Computed values

r²SCAN gives Sn3O4 (space group Pbam, orthorhombic) a bulk over shear modulus of 2.42, a longitudinal sound speed of 3.24 km/s, a transverse sound speed of 1.67 km/s, a mean sound speed of 1.87 km/s, a Debye temperature of 219 K and a minimum lattice thermal conductivity of 0.57 W/(m K).
r²SCAN predicts that MgZrP (space group P4/nmm) has a unscreened plasma energy of free electrons of 3.46 eV, a least unscreened plasma energy over polarisations of 0.59 eV, a lowest plasmon of 16.99 eV, a sunlight absorbed by an opaque piece of 60 %, a daylight through a 10 nm film of 35 % and a width of hyperbolic range of 0.59 eV.
r2SCAN+rVV10 predicts that CaLa2SnO (space group P4/mmm, tetragonal) has a states at the Fermi level of 0.74 per eV per atom.
r2SCAN+rVV10 predicts that Rb3Pr3P4S16 (space group P-1, triclinic) has an electron density of states mass of 8.5 m_e, an effective density of conduction states at 300 K of 6.2e+20 per cm³, a distance to the next conduction band of 0.07 eV, a hole mass of 3.3 m_e, a hole density of states mass of 3.9 m_e and an effective density of valence states at 300 K of 2e+20 per cm³.